At the MACE-MPA-0 (machine-learned potential) level, the (11-20) surface of Si2CGe [R3m] (8.4 Å film) shows a surface energy of 0.68 J/m².
At the PBEsol level, Rh3Si2 [P-3m1] shows a density of states within about 0.2 eV of the Fermi level of 0.244 states/eV per atom.